First-principles data

B2GP-PLYP-D3(BJ)//ωB97X-D3(BJ) gives the gas-phase dissociative ionization e⁻ + Cr(C2H4)(CO)5 → Cr(C2H4)(CO)4⁺ + CO + 2 e⁻ (remark: not checked against measurements; the double hybrid and the other functionals disagree; a ground state's spin is unsure; spin-contaminated) a thermodynamic threshold energy at 0 K of 10.47 eV.

CCSD(T)//ωB97X-D3(BJ) predicts that the gas-phase dissociative electron attachment e⁻ + GaMe3(NCMe) → GaMe3⁻ + MeCN (NCMe: acetonitrile) (remark: not checked against measurements) has a thermodynamic threshold energy at 0 K of 0.58 eV.

PBE0-D3(BJ)//ωB97X-D3(BJ) predicts that the gas-phase dissociative ionization e⁻ + Zr(OMe)3(OSiMe3) → Zr(OMe)2(OSiMe3) + OCH3⁺ (rearranged) + 2 e⁻ (remark: not checked against measurements) has a thermodynamic threshold energy at 0 K of 12.06 eV.

ωB97M-V//ωB97X-D3(BJ) predicts that the gas-phase ion-pair formation e⁻ + TaCl3(OiPr)2 → TaCl3(OiPr)⁻ + OiPr⁺ (rearranged) + e⁻ (remark: not checked against measurements; spin-contaminated) has a thermodynamic threshold energy at 0 K of 8.26 eV.

CCSD(T)//ωB97X-D3(BJ) predicts that the gas-phase dissociative electron attachment e⁻ + Zr(MeCp)Me → Zr(MeCp)⁻ + CH3 (remark: not checked against measurements) has a thermodynamic threshold energy at 0 K of 2.28 eV.

CCSD(T)//ωB97X-D3(BJ) predicts that the gas-phase ion-pair formation e⁻ + ScCl2(NEt2) → ScCl2⁻ + NEt2⁺ (rearranged) + e⁻ (remark: not checked against measurements; spin-contaminated) has a thermodynamic threshold energy at 0 K of 7.75 eV.

B2GP-PLYP-D3(BJ)//ωB97X-D3(BJ) predicts that the gas-phase dissociative ionization e⁻ + NiMe2(cod) → NiMe(cod)⁺ + CH3 + 2 e⁻ (cod: 1,5-cyclooctadiene) (remark: not checked against measurements; a ground state's spin is unsure) has a thermodynamic threshold energy at 0 K of 8.31 eV.

r2SCAN-D4//ωB97X-D3(BJ) gives the gas-phase dissociative ionization e⁻ + Zr(NMe2) → Zr + NMe2⁺ (rearranged) + 2 e⁻ (remark: not checked against measurements; a ground state's spin is unsure; an atom's spin-orbit lowering may be too small) a thermodynamic threshold energy at 0 K of 9.40 eV.

ωB97M-V//ωB97X-D3(BJ) predicts that the gas-phase dissociative ionization e⁻ + BMe2(acac) → BMe(acac)⁺ + CH3 + 2 e⁻ (acac: acetylacetonato) (remark: not checked against measurements) has a thermodynamic threshold energy at 0 K of 8.06 eV.

r2SCAN-D4//ωB97X-D3(BJ) gives the gas-phase dissociative ionization e⁻ + Sc(OEt)3 → Sc(OEt)2⁺ + OEt + 2 e⁻ (remark: not checked against measurements; a structure keeps a stray imaginary mode) a thermodynamic threshold energy at 0 K of 10.15 eV.

ωB97M-V//ωB97X-D3(BJ) gives the gas-phase dissociative ionization e⁻ + Hf(NMe2)2(NEtMe) → Hf(NMe2)(NEtMe) + NMe2⁺ (rearranged) + 2 e⁻ (remark: not checked against measurements) a thermodynamic threshold energy at 0 K of 9.50 eV.

CCSD(T)//ωB97X-D3(BJ) gives the gas-phase ion-pair formation e⁻ + AuCl(PF3) → AuCl⁻ + PF3⁺ + e⁻ (remark: not checked against measurements) a thermodynamic threshold energy at 0 K of 11.55 eV.